[ωB97M(2)//PBE0-D3(BJ)] gas-phase reaction B(NEtMe)3 + NH3 → B(NH2)(NEtMe)2 + HNEtMe (remark: not checked against measurements): 298 K reaction enthalpy = 1.1 kJ mol⁻¹
[rev-vdW-DF2] CHC-covered Si-terminated TiSi(210) surface (cell axes b < c < a), cell cross-section 0.97 nm^2: Φ at 4.1 adsorbates per nm² = 4.28 eV, Bader net charge per adsorbed species (mean) at 4.1/nm² = -2.03 e